Relaxed structures from a DFT study of these cases:
- a Ge dangling bond (backed by three O) with added F near the interface of GeO2 on Ge(111)
- a Ge dangling bond (backed by three O) near the interface of GeO2 on Ge(111)

They can include metastable forms and reference structures, such as a clean host or a free molecule. Learned potentials proposed many of the starting structures, and made any amorphous part.

A periodic cell (FGe119H4O64, charge -1), relaxed in r2SCAN:
188
Lattice="12.0419 0 0 -2.007 10.4286 0 0.332 0.7601 27.855" pbc="T T T"
Ge 4.264 0.223 0.791
Ge 6.225 3.688 0.823
Ge 4.148 7.234 0.861
Ge 11.964 0.311 0.962
Ge 2.128 3.629 0.952
Ge 0.029 7.161 0.977
Ge 10.141 3.77 1.101
Ge 8.189 0.251 1.161
Ge 8.222 7.282 1.183
Ge 0.075 9.569 1.46
Ge 4.19 2.534 1.639
Ge 2.133 6.031 1.591
Ge 6.14 6.042 1.6
Ge 0.098 2.585 1.826
Ge 8.145 2.588 1.848
Ge 4.138 9.48 1.796
Ge 10.146 6.039 1.976
Ge 8.131 9.536 2.029
Ge 0.11 9.542 4.038
Ge 4.16 2.541 4.126
Ge 2.119 6.029 4.086
Ge 6.137 6.023 4.104
Ge 4.137 9.508 4.236
Ge 0.123 2.568 4.26
Ge 8.133 2.59 4.284
Ge 10.149 6.027 4.382
Ge 8.148 9.519 4.418
Ge 4.118 4.87 4.939
Ge 2.139 1.392 4.993
Ge 6.127 1.399 5.047
Ge 2.086 8.348 4.956
Ge 10.143 1.439 5.098
Ge 0.154 4.881 5.064
Ge 8.087 4.902 5.097
Ge 6.11 8.305 5.06
Ge 10.193 8.374 5.09
Ge 4.111 4.864 7.408
Ge 2.098 8.341 7.446
Ge 2.129 1.39 7.473
Ge 6.131 1.407 7.495
Ge 10.14 1.432 7.526
Ge 0.145 4.867 7.507
Ge 8.091 4.896 7.545
Ge 6.11 8.318 7.508
Ge 10.162 8.358 7.55
Ge 4.128 0.232 8.285
Ge 0.095 0.259 8.323
Ge 2.144 3.705 8.328
Ge 6.069 3.722 8.329
Ge 10.13 3.761 8.298
Ge 0.117 7.172 8.33
Ge 4.089 7.154 8.292
Ge 6.127 10.652 8.286
Ge 8.114 7.207 8.38
Ge 10.117 3.769 10.733
Ge 2.143 10.659 10.735
Ge 6.139 10.656 10.73
Ge 2.155 3.714 10.806
Ge 6.051 3.714 10.79
Ge 4.1 7.138 10.76
Ge 0.107 7.157 10.773
Ge 10.119 10.694 10.774
Ge 8.088 7.198 10.862
Ge 0.11 9.505 11.448
Ge 0.082 2.616 11.519
Ge 8.091 2.568 11.455
Ge 4.142 9.46 11.512
Ge 10.115 6.059 11.641
Ge 4.102 2.488 11.726
Ge 2.101 6.03 11.685
Ge 6.059 6 11.714
Ge 8.112 9.531 11.674
Ge 0.101 9.473 13.842
Ge 0.077 2.637 13.944
Ge 8.092 2.59 13.858
Ge 4.189 9.432 13.944
Ge 10.089 6.028 14.104
Ge 6.034 5.92 14.23
Ge 2.052 6.072 14.179
Ge 8.112 9.532 14.173
Ge 4.085 2.407 14.259
Ge 1.911 1.278 14.749
Ge 10.082 1.522 14.7
Ge 6.246 1.274 14.773
Ge 8.104 4.807 14.832
Ge 10.187 8.385 14.779
Ge 2.116 8.491 14.773
Ge 0.032 4.888 14.928
Ge 6.13 8.266 14.941
Ge 3.928 4.721 15.035
H 8.249 4.636 16.338
O 6.906 0.77 16.361
O 1.177 1.066 16.376
O 9.935 2.157 16.364
O 10.574 8.579 16.52
O 2.199 9.106 16.473
O 3.529 4.25 16.708
O 6.305 8.223 16.731
Ge 0.168 5.348 17.346
O 1.057 6.861 17.296
Ge -1.334 10.11 17.344
O 3.856 7.043 17.357
O 6.156 5.498 17.67
Ge 2.365 7.897 17.74
Ge 5.524 7.126 17.859
O 9.087 10.449 17.921
Ge 6.973 1.211 18.039
Ge 10.172 1.512 17.961
O 10.67 5.812 18.03
O 6.186 2.77 18.149
Ge 2.837 3.904 18.258
O 1.146 4.304 18.368
O 3.003 2.193 18.493
O -0.103 9.956 18.571
O 8.601 1.213 18.658
O 11.112 2.72 18.804
Ge 6.739 4.289 18.806
O 8.476 4.301 18.814
O 4.135 10.379 18.886
Ge 9.505 5.643 19.308
O 8.482 7.072 19.321
O 2.347 8.37 19.406
Ge 2.4 0.919 19.534
O 3.637 4.839 19.498
O 5.732 7.625 19.51
Ge 3.062 9.802 20.133
Ge 7.28 7.831 20.339
O 7.565 9.541 20.341
Ge 11.725 2.45 20.442
O 1.003 1.306 20.479
O 6.191 4.388 20.465
O 1.785 10.933 20.485
O 10.123 5.318 20.866
Ge 4.518 4.58 20.976
O 10.274 1.815 21.182
O 0.34 3.815 21.254
O 3.949 9.464 21.57
Ge 7.792 10.644 21.669
O 0.825 6.395 21.834
O 3.929 3.224 21.904
Ge -0.493 5.241 21.905
O 7.162 7.12 21.933
O 4.483 6.008 21.955
F 10.898 7.859 22.085
O 9.183 10.039 22.53
O 6.317 10.721 22.584
O 0.518 9.694 22.655
Ge 0.527 7.886 22.788
Ge 5.789 6.659 22.918
Ge 3.665 8.923 23.226
H 11.001 4.994 23.289
O 2.289 7.909 23.345
O 2.039 1.885 23.529
Ge 3.372 3.002 23.546
H 6.486 11.018 23.49
O 5.087 8.01 23.747
Ge 0.072 10.627 24.036
O 6.308 5.415 24.081
O 2.831 4.528 24.218
Ge 9.15 9.784 24.227
O 3.826 10.293 24.335
O -0.18 7.561 24.399
O 8.641 8.149 24.503
O 4.653 2.429 24.613
O -1.374 10.229 24.907
O 7.981 10.9 24.925
Ge 4.762 0.812 25.321
O 1.188 10.486 25.393
O 10.001 3.129 25.732
Ge 2.936 5.109 25.85
Ge 6.161 5.48 25.827
Ge 0.453 6.83 25.8
O -0.082 5.153 25.899
O 9.244 5.791 25.862
O 2.179 6.671 26.027
Ge 8.499 7.351 26.023
Ge 10.158 1.491 26.325
O 4.53 5.52 26.412
O 6.81 7.02 26.358
Ge 10.399 4.642 26.531
O 6.866 4.262 26.897
O 5.277 0.963 26.981
O 2.357 3.979 27.057
O -0.147 7.778 27.134
O 8.75 1.019 27.25
O 11.699 1.354 27.152
H 4.456 8.166 27.203
O 8.963 8.41 27.321

A periodic cell (FGe119H4O64, charge -1), relaxed in r2SCAN:
188
Lattice="12.0419 0 0 -2.007 10.4286 0 0.332 0.7601 27.855" pbc="T T T"
Ge 4.247 0.242 0.776
Ge 6.182 3.723 0.81
Ge 2.093 3.68 0.914
Ge -0.027 7.159 0.914
Ge 4.11 7.27 0.864
Ge 11.925 0.346 0.971
Ge 10.149 3.797 1.063
Ge 8.145 0.278 1.17
Ge 8.178 7.31 1.215
Ge 0.043 9.578 1.396
Ge 4.151 2.56 1.605
Ge 2.09 6.067 1.577
Ge 6.096 6.069 1.609
Ge 0.089 2.615 1.829
Ge 8.13 2.629 1.807
Ge 4.103 9.504 1.817
Ge 10.113 6.057 1.969
Ge 8.094 9.568 2.044
Ge 0.084 9.546 3.999
Ge 4.126 2.556 4.098
Ge 2.088 6.049 4.074
Ge 6.107 6.036 4.108
Ge 4.11 9.521 4.248
Ge 0.104 2.586 4.26
Ge 8.115 2.611 4.252
Ge 10.124 6.037 4.375
Ge 8.123 9.536 4.429
Ge 4.086 4.881 4.927
Ge 2.056 8.361 4.95
Ge 2.118 1.394 4.973
Ge 6.105 1.422 5.023
Ge 10.119 1.458 5.092
Ge 0.131 4.896 5.059
Ge 8.063 4.911 5.088
Ge 6.084 8.316 5.066
Ge 10.175 8.385 5.08
Ge 4.09 4.865 7.399
Ge 2.081 8.342 7.44
Ge 2.119 1.388 7.457
Ge 6.119 1.414 7.475
Ge 10.124 1.436 7.52
Ge 0.13 4.87 7.5
Ge 8.077 4.895 7.535
Ge 6.092 8.316 7.512
Ge 10.153 8.359 7.543
Ge 4.122 0.233 8.271
Ge 12.128 0.263 8.309
Ge 2.128 3.702 8.319
Ge 6.053 3.724 8.316
Ge 10.118 3.761 8.292
Ge 0.105 7.169 8.331
Ge 4.068 7.151 8.294
Ge 6.11 10.653 8.279
Ge 8.104 7.204 8.368
Ge 10.115 3.755 10.726
Ge 2.148 10.649 10.723
Ge 6.132 10.642 10.726
Ge 2.145 3.703 10.799
Ge 6.042 3.705 10.774
Ge 0.109 7.141 10.775
Ge 4.085 7.123 10.767
Ge 8.088 7.183 10.847
Ge 10.124 10.689 10.759
Ge 8.084 2.558 11.435
Ge 0.115 9.495 11.428
Ge 0.079 2.606 11.529
Ge 4.137 9.443 11.525
Ge 10.114 6.042 11.633
Ge 8.122 9.517 11.644
Ge 4.095 2.477 11.712
Ge 2.093 6.005 11.71
Ge 6.058 5.988 11.7
Ge 8.09 2.57 13.835
Ge 0.122 9.453 13.819
Ge 0.073 2.622 13.963
Ge 4.192 9.403 13.965
Ge 10.083 6.003 14.096
Ge 8.141 9.507 14.132
Ge 4.084 2.392 14.24
Ge 6.032 5.903 14.212
Ge 2.035 6.025 14.223
Ge 1.918 1.253 14.736
Ge 10.075 1.483 14.662
Ge 6.245 1.259 14.754
Ge 8.098 4.783 14.821
Ge 2.114 8.444 14.788
Ge 10.216 8.356 14.757
Ge 6.173 8.251 14.913
Ge 3.954 4.698 15.043
Ge -0.003 4.865 14.988
O 6.912 0.768 16.339
O 9.887 2.061 16.341
H 8.254 4.607 16.327
O 1.248 1.016 16.386
O -1.352 8.51 16.487
O 2.118 8.992 16.507
O 6.493 8.22 16.684
O 3.78 4.256 16.76
O 4.05 7.12 17.256
Ge -1.273 10.044 17.322
Ge 0.231 5.222 17.443
O 1.361 6.559 17.382
Ge 2.501 7.8 17.745
O 6.339 5.55 17.758
Ge 5.69 7.175 17.845
O 9.109 10.323 17.821
Ge 10.187 1.375 17.909
Ge 7.016 1.222 18.012
O 6.379 2.842 18.105
Ge 2.953 3.792 18.214
O 1.22 3.957 18.18
O 10.91 5.793 18.372
O 3.24 2.093 18.481
O 8.634 1.093 18.648
O -0.104 9.926 18.604
O 11.121 2.587 18.731
O 4.077 10.445 18.819
Ge 6.888 4.318 18.88
O 8.621 4.34 19.055
O 8.559 7.12 19.336
O 2.541 8.274 19.405
Ge 2.494 0.879 19.518
O 3.591 4.788 19.509
Ge 9.613 5.725 19.532
O 5.83 7.763 19.475
Ge 3.131 9.768 20.11
Ge 11.803 2.466 20.345
Ge 7.359 7.892 20.349
O 7.737 9.583 20.383
O 1.167 1.452 20.472
O 6.2 4.336 20.488
O 1.799 10.802 20.529
O 0.213 4.015 20.95
Ge 4.521 4.546 20.963
F 0.145 7.972 21.064
O 10.059 5.722 21.196
O 10.45 1.832 21.256
O 4.094 9.55 21.528
Ge 7.934 10.667 21.728
O 3.942 3.203 21.917
O 4.504 6.015 21.885
O 7.181 7.139 21.921
Ge 11.376 4.995 22.143
O 9.281 9.998 22.624
O 6.437 10.77 22.602
Ge 0.63 7.934 22.746
O 0.409 9.762 22.74
O 0.49 6.113 22.761
Ge 5.789 6.661 22.877
O 2.378 7.922 23.085
H 10.742 4.151 23.223
Ge 3.735 8.978 23.154
H 6.597 11.023 23.524
O 2.047 1.923 23.644
Ge 3.401 3.002 23.571
O 5.106 8.023 23.708
O 6.267 5.44 24.078
O 2.907 4.564 24.182
Ge 0.05 10.651 24.157
Ge 9.178 9.829 24.339
O 3.814 10.283 24.33
O -0.202 7.964 24.394
O 4.697 2.428 24.621
O 8.721 8.168 24.56
O 7.932 10.904 24.962
O -1.419 10.417 25.065
Ge 4.783 0.819 25.34
O 1.206 10.511 25.484
O -0.256 5.232 25.611
Ge 0.314 6.9 25.64
O 9.9 3.158 25.727
Ge 2.853 5.206 25.787
Ge 6.066 5.553 25.818
O 2.048 6.749 25.842
O 9.089 5.787 25.975
Ge 8.428 7.385 26.069
Ge 10.077 1.533 26.343
O 6.72 7.1 26.33
O 4.428 5.649 26.392
Ge 10.362 4.68 26.485
O 6.735 4.311 26.878
O 5.329 0.967 26.992
O 2.226 4.112 27.01
O -0.286 7.632 27.117
O 11.603 1.477 27.2
H 4.421 8.22 27.209
O 8.676 1.024 27.256
O 8.882 8.465 27.352

A periodic cell (FGe119H4O64, charge -1), relaxed in r2SCAN:
188
Lattice="12.0419 0 0 -2.007 10.4286 0 0.332 0.7601 27.855" pbc="T T T"
Ge 4.223 0.223 0.791
Ge 6.205 3.699 0.821
Ge 2.112 3.637 0.941
Ge 4.129 7.24 0.864
Ge 11.935 0.316 0.975
Ge 0.004 7.167 0.97
Ge 10.12 3.767 1.129
Ge 8.161 0.251 1.173
Ge 8.197 7.291 1.211
Ge 0.044 9.572 1.477
Ge 4.172 2.539 1.636
Ge 2.112 6.037 1.59
Ge 6.118 6.048 1.618
Ge 0.088 2.59 1.833
Ge 4.107 9.487 1.797
Ge 8.117 2.591 1.857
Ge 10.127 6.045 1.982
Ge 8.106 9.546 2.051
Ge 4.154 2.549 4.129
Ge 2.111 6.036 4.09
Ge 6.13 6.032 4.12
Ge 0.101 9.547 4.053
Ge 4.126 9.517 4.24
Ge 0.119 2.575 4.268
Ge 8.123 2.598 4.294
Ge 10.148 6.035 4.389
Ge 8.141 9.531 4.437
Ge 4.112 4.879 4.947
Ge 2.136 1.4 5.002
Ge 2.081 8.353 4.966
Ge 6.12 1.408 5.057
Ge 10.137 1.452 5.111
Ge 0.152 4.888 5.072
Ge 8.085 4.911 5.107
Ge 6.102 8.317 5.07
Ge 10.187 8.381 5.103
Ge 4.118 4.877 7.42
Ge 2.137 1.4 7.483
Ge 6.138 1.419 7.507
Ge 10.144 1.446 7.54
Ge 0.153 4.878 7.516
Ge 2.107 8.35 7.457
Ge 6.118 8.333 7.519
Ge 8.101 4.908 7.556
Ge 10.17 8.367 7.561
Ge 4.138 0.242 8.293
Ge 8.141 0.236 8.306
Ge 0.102 0.269 8.329
Ge 2.153 3.717 8.337
Ge 6.079 3.735 8.34
Ge 10.141 3.774 8.314
Ge 0.126 7.181 8.342
Ge 4.102 7.168 8.305
Ge 8.122 7.219 8.391
Ge 2.163 10.671 10.741
Ge 2.174 3.727 10.814
Ge 6.072 3.73 10.801
Ge 10.143 3.783 10.751
Ge 0.127 7.168 10.786
Ge 4.13 7.158 10.774
Ge 6.157 10.67 10.756
Ge 10.135 10.704 10.777
Ge 8.113 7.21 10.874
Ge 0.128 9.52 11.446
Ge 0.108 2.621 11.532
Ge 8.115 2.588 11.469
Ge 4.157 9.478 11.544
Ge 4.122 2.501 11.727
Ge 2.134 6.048 11.684
Ge 6.088 6.015 11.732
Ge 10.138 6.072 11.663
Ge 8.136 9.541 11.694
Ge 0.131 9.49 13.837
Ge 8.13 2.618 13.872
Ge 0.121 2.648 13.956
Ge 4.212 9.463 13.983
Ge 10.142 6.035 14.129
Ge 2.109 6.088 14.17
Ge 8.153 9.546 14.196
Ge 4.111 2.429 14.255
Ge 6.09 5.941 14.251
Ge 10.12 1.539 14.705
Ge 1.948 1.284 14.771
Ge 6.276 1.319 14.787
Ge 10.235 8.394 14.798
Ge 2.132 8.504 14.787
Ge 8.156 4.825 14.874
Ge 0.108 4.903 14.914
Ge 3.989 4.744 15.032
Ge 6.158 8.293 14.954
O 6.917 0.875 16.391
O 1.265 1.053 16.411
O 9.968 2.158 16.369
H 8.291 4.647 16.382
O -1.367 8.576 16.526
O 2.1 9.092 16.494
O 3.632 4.232 16.699
O 6.3 8.281 16.739
Ge 0.217 5.296 17.326
O 3.841 7.094 17.287
Ge -1.278 10.098 17.379
O 1.029 6.835 17.517
O 6.073 5.545 17.684
O 10.623 5.416 17.837
Ge 2.353 7.899 17.766
Ge 5.496 7.184 17.86
O 9.106 10.414 17.859
Ge 10.211 1.489 17.955
Ge 7.011 1.349 18.064
O 6.274 2.911 18.216
Ge 2.922 3.896 18.241
O 1.207 4.16 18.246
O 3.196 2.207 18.567
O 8.642 1.231 18.672
O -0.089 10.024 18.652
O 11.188 2.636 18.818
O 8.581 4.448 18.799
Ge 6.876 4.457 18.826
O 4.117 10.535 18.888
Ge 9.613 5.95 19.228
O 8.065 6.912 19.189
F 10.54 7.461 19.387
O 2.436 8.41 19.422
O 3.578 4.905 19.519
O 5.569 7.805 19.494
Ge 2.473 0.976 19.583
Ge 3.12 9.859 20.122
Ge 7.162 7.902 20.271
O 7.627 9.582 20.298
Ge 11.785 2.52 20.454
O 6.223 4.535 20.471
O 1.149 1.489 20.576
O 1.79 10.887 20.599
Ge 4.548 4.643 20.939
O 9.927 5.396 20.883
O 0.283 3.999 21.177
O 10.42 1.833 21.312
O 4.051 9.525 21.55
Ge 7.867 10.644 21.649
O 0.398 6.726 21.691
O 3.984 3.261 21.87
Ge 11.354 5.317 21.852
O 7.119 7.258 21.91
O 4.466 6.029 21.996
O 9.203 9.93 22.538
O 0.194 9.553 22.571
O 6.39 10.728 22.571
Ge 5.814 6.677 22.901
Ge 0.745 7.916 22.889
Ge 3.838 9.026 23.205
H 10.998 5.054 23.295
O 2.43 7.997 23.308
H 8.561 0.672 23.45
O 2.065 1.86 23.403
Ge 3.374 3.014 23.478
O 5.146 8.025 23.788
Ge 0.017 10.628 23.94
O 6.354 5.44 24.065
O 2.76 4.499 24.183
O -0.158 7.505 24.346
Ge 9.134 9.798 24.251
O 3.919 10.376 24.327
O 8.706 8.143 24.541
O 4.603 2.444 24.609
O -1.386 10.303 24.903
O 7.958 10.908 24.928
O 1.245 10.363 25.165
Ge 4.751 0.818 25.274
O 9.949 3.125 25.749
Ge 2.914 5.092 25.811
Ge 6.156 5.496 25.806
Ge 0.409 6.797 25.814
O -0.135 5.135 25.905
O 9.218 5.797 25.894
O 2.141 6.653 25.951
Ge 8.48 7.359 26.059
Ge 10.122 1.489 26.342
O 4.507 5.535 26.336
O 6.785 7.039 26.358
Ge 10.35 4.628 26.566
O 6.837 4.277 26.89
O 5.176 0.93 26.954
O 2.342 3.985 27.04
O -0.16 7.804 27.107
O 11.667 1.359 27.161
H 4.444 8.163 27.204
O 8.718 0.998 27.258
O 8.941 8.426 27.349

A periodic cell (FGe119H4O64, charge -1), relaxed in r2SCAN:
188
Lattice="12.0419 0 0 -2.007 10.4286 0 0.332 0.7601 27.855" pbc="T T T"
Ge 6.155 3.651 0.74
Ge 4.163 0.177 0.752
Ge 4.075 7.19 0.849
Ge 11.925 0.229 0.989
Ge 2.102 3.577 0.957
Ge -0.067 7.094 0.957
Ge 10.121 3.676 1.141
Ge 8.139 0.179 1.151
Ge 8.147 7.226 1.244
Ge 0.017 9.497 1.478
Ge 4.154 2.482 1.641
Ge 2.057 5.982 1.571
Ge 6.062 5.989 1.594
Ge 0.08 2.508 1.841
Ge 8.074 2.534 1.797
Ge 4.06 9.445 1.757
Ge 10.078 5.963 1.988
Ge 8.074 9.49 2.067
Ge 0.066 9.491 4.045
Ge 4.127 2.506 4.128
Ge 2.065 5.99 4.081
Ge 6.083 5.985 4.103
Ge 8.076 2.555 4.247
Ge 4.084 9.477 4.207
Ge 0.091 2.522 4.271
Ge 10.105 5.982 4.39
Ge 8.101 9.491 4.446
Ge 4.072 4.838 4.944
Ge 2.109 1.349 4.99
Ge 6.09 1.361 5.043
Ge 2.048 8.309 4.952
Ge 10.089 1.418 5.094
Ge 0.106 4.838 5.072
Ge 8.037 4.861 5.089
Ge 6.054 8.279 5.056
Ge 10.148 8.335 5.095
Ge 4.084 4.851 7.418
Ge 2.069 8.322 7.441
Ge 2.105 1.367 7.466
Ge 6.105 1.387 7.492
Ge 10.094 1.422 7.526
Ge 0.094 4.839 7.514
Ge 8.054 4.875 7.54
Ge 6.069 8.313 7.511
Ge 10.128 8.342 7.55
Ge 12.102 0.254 8.304
Ge 2.109 3.691 8.301
Ge 6.046 3.697 8.338
Ge 10.076 3.737 8.332
Ge 4.058 7.147 8.303
Ge 0.085 7.153 8.315
Ge 2.099 10.643 8.282
Ge 6.092 10.646 8.318
Ge 8.076 7.194 8.367
Ge 2.127 10.664 10.73
Ge 2.123 3.723 10.761
Ge 6.043 3.701 10.804
Ge 10.063 3.751 10.781
Ge 0.081 7.158 10.751
Ge 4.081 7.156 10.772
Ge 8.066 7.203 10.848
Ge 6.115 10.664 10.778
Ge 10.097 10.714 10.751
Ge 0.083 9.512 11.399
Ge 0.07 2.639 11.516
Ge 8.048 2.552 11.601
Ge 2.079 6.029 11.646
Ge 10.092 6.064 11.622
Ge 4.114 9.475 11.567
Ge 4.06 2.511 11.686
Ge 6.043 5.996 11.694
Ge 8.115 9.538 11.666
Ge 0.098 9.496 13.781
Ge 0.085 2.711 13.944
Ge 4.173 9.462 14.015
Ge 8.04 2.578 14.059
Ge 2.05 6.07 14.124
Ge 10.072 6.066 14.076
Ge 4.029 2.455 14.19
Ge 6.024 5.938 14.194
Ge 8.151 9.576 14.158
Ge 1.904 1.297 14.708
Ge 10.133 1.567 14.711
Ge 2.077 8.462 14.734
Ge 10.217 8.406 14.774
Ge 6.08 1.294 14.882
Ge 8.098 4.869 14.871
Ge 0.021 4.991 14.948
Ge 6.17 8.291 14.867
Ge 3.927 4.756 15.029
O 1.342 1.031 16.382
O 10.377 2.167 16.377
H 8.27 4.838 16.381
O -1.303 8.543 16.498
O 1.861 8.906 16.459
O 5.991 0.86 16.619
O 6.461 8.227 16.629
O 3.663 4.469 16.763
O 3.958 7.258 17.246
Ge -1.18 10.078 17.335
Ge 0.189 5.421 17.401
O 8.546 0.632 17.776
O 6.273 5.645 17.806
Ge 5.611 7.268 17.82
Ge 2.424 7.929 17.799
Ge 10.162 1.28 17.865
O 7.093 3.063 17.889
O 9.248 10.357 17.941
Ge 6.962 1.329 17.991
O 1.059 3.985 17.993
O 10.628 5.754 18.047
O 1.251 6.676 18.029
Ge 2.804 3.929 18.19
O 3.274 2.259 18.408
O -0.013 10.018 18.631
Ge 6.937 4.459 18.918
O 10.463 2.443 19.108
O 8.614 7.596 19.155
O 2.671 8.733 19.296
Ge 9.608 6.163 19.417
O 5.783 7.952 19.4
O 6.299 0.738 19.467
Ge 2.487 1.069 19.453
O 3.354 4.946 19.519
O 8.51 4.81 19.558
O 1.104 1.841 20.102
Ge 7.336 8.179 20.219
Ge 3.134 10.118 20.244
O 5.956 4.085 20.296
O 7.395 9.931 20.315
Ge 11.6 2.51 20.444
O 3.725 0.647 20.593
O -0.073 4.172 20.739
Ge 4.411 4.648 20.885
O 10.436 6.48 20.901
O 7.282 7.074 21.602
O 3.931 9.518 21.645
O 10.701 1.803 21.757
Ge -0.474 5.49 21.813
O 4.619 6.111 21.809
Ge 7.69 10.798 21.817
O 3.824 3.364 21.88
O 1.005 6.452 21.884
F -1.143 10.424 22.098
O 8.164 0.833 22.502
O 1.021 9.355 22.547
O 8.498 9.485 22.605
Ge 5.984 6.717 22.734
H 11.01 5.052 23.143
Ge 1.256 7.725 23.052
O 2.055 1.844 23.298
Ge 4.001 9.022 23.311
H 8.266 1.061 23.435
Ge 3.311 2.992 23.497
O 5.549 8.215 23.52
Ge -0.017 10.502 23.488
O 2.896 7.698 23.657
O 6.417 5.485 23.955
O 2.663 4.468 24.22
Ge 9.156 9.587 24.193
O 0.045 7.395 24.291
O 4.621 2.432 24.538
O 3.971 10.338 24.459
O 8.938 7.902 24.607
O -1.3 10.049 24.633
O 1.136 10.405 24.962
O 8.034 10.722 24.951
Ge 4.633 0.782 25.201
Ge 6.141 5.499 25.7
O 9.959 2.975 25.771
O -0.224 5.06 25.818
Ge 2.896 5.062 25.83
Ge 0.353 6.715 25.841
O 9.087 5.609 26.108
Ge 8.503 7.247 26.123
O 4.483 5.654 26.163
O 2.051 6.552 26.184
Ge 10.174 1.326 26.333
O 6.778 7.011 26.319
Ge 10.346 4.48 26.587
O 6.685 4.218 26.803
O 5.02 0.911 26.91
O 2.437 3.904 27.062
O -0.308 7.689 27.115
O 11.721 1.226 27.155
H 4.391 8.109 27.19
O 8.758 0.861 27.254
O 8.9 8.363 27.394
